Computed values

Task: estimate the r2SCAN+rVV10 shifted to the HSE06 gap result for tetragonal Rb2ZrIBr5 (I4mm).
Answer: direct absorption onset at α = 1 μm⁻¹ 3.22 eV, calculated onset–gap separation (E_onset − E_gap) 0.01 eV, direct absorption onset at α = 10 μm⁻¹ 3.57 eV, linear absorption coefficient (direct transitions, 589 nm) 0.00 per μm and ideal solar conversion efficiency of a 0.5 micron thick PV cell without phonon-assisted absorption 2.7 %

Task: estimate the r2SCAN shifted to the HSE06 gap result for orthorhombic potassium thallium fluoride K3TlF4 (Amm2).
Answer: direct absorption onset at α = 1 μm⁻¹ 5.21 eV, calculated onset–gap separation (E_onset − E_gap) 0.53 eV, direct absorption onset at α = 10 μm⁻¹ 5.36 eV, linear absorption coefficient (direct transitions, 589 nm) 0.00 per μm and ideal solar conversion efficiency of a 0.5 micron thick PV cell without phonon-assisted absorption 0.0 %

Q: What does r2SCAN shifted to the HSE06 gap give for trigonal potassium iridium copper hydride K2IrCuH6 (P-3m1)?
A: The direct absorption onset at α = 1 μm⁻¹ is 3.46 eV, the calculated onset–gap separation (E_onset − E_gap) is 0.30 eV, the direct absorption onset at α = 10 μm⁻¹ is 3.54 eV, the linear absorption coefficient (direct transitions, 589 nm) is 0.00 per μm and the ideal solar conversion efficiency of a 0.5 micron thick PV cell without phonon-assisted absorption is 1.9 %.

Q: What does r2SCAN shifted to the HSE06 gap + SOC give for trigonal potassium bismuth molybdenum oxide KBiMo2O8 (P-3m1)?
A: The direct absorption onset at α = 1 μm⁻¹ is 4.08 eV, the calculated onset–gap separation (E_onset − E_gap) is 0.00 eV, the direct absorption onset at α = 10 μm⁻¹ is 4.15 eV, the linear absorption coefficient (direct transitions, 589 nm) is 0.00 per μm and the ideal solar conversion efficiency of a 0.5 micron thick PV cell without phonon-assisted absorption is 0.0 %.

Q: What does r2SCAN+rVV10 shifted to the HSE06 gap give for monoclinic Sb2O3 (C2/m)?
A: The direct absorption onset at α = 1 μm⁻¹ is 2.87 eV, the calculated onset–gap separation (E_onset − E_gap) is 0.30 eV, the direct absorption onset at α = 10 μm⁻¹ is 3.20 eV, the linear absorption coefficient (direct transitions, 589 nm) is 0.00 per μm and the ideal solar conversion efficiency of a 0.5 micron thick PV cell without phonon-assisted absorption is 5.3 %.

Task: estimate the r2SCAN+U shifted to the HSE06 gap result for CeNi(BO3)2 (R-3).
Answer: direct absorption onset at α = 1 μm⁻¹ 3.04 eV, calculated onset–gap separation (E_onset − E_gap) 0.08 eV, direct absorption onset at α = 10 μm⁻¹ 3.32 eV, linear absorption coefficient (direct transitions, 589 nm) 0.00 per μm and ideal solar conversion efficiency of a 0.5 micron thick PV cell without phonon-assisted absorption 4.1 %

Task: estimate the r2SCAN shifted to the HSE06 gap result for rhombohedral cesium rubidium aluminum fluoride CsRb2AlF6 (R-3m).
Answer: direct absorption onset at α = 1 μm⁻¹ 8.07 eV, calculated onset–gap separation (E_onset − E_gap) 0.42 eV, direct absorption onset at α = 10 μm⁻¹ 9.60 eV, linear absorption coefficient (direct transitions, 589 nm) 0.00 per μm and ideal solar conversion efficiency of a 0.5 micron thick PV cell without phonon-assisted absorption 0.0 %

Task: estimate the r2SCAN shifted to the HSE06 gap result for orthorhombic La3Hf2O4N3 (Imm2).
Answer: direct absorption onset at α = 1 μm⁻¹ 2.93 eV, calculated onset–gap separation (E_onset − E_gap) 0.06 eV, direct absorption onset at α = 10 μm⁻¹ 3.74 eV, linear absorption coefficient (direct transitions, 589 nm) 0.00 per μm and ideal solar conversion efficiency of a 0.5 micron thick PV cell without phonon-assisted absorption 5.0 %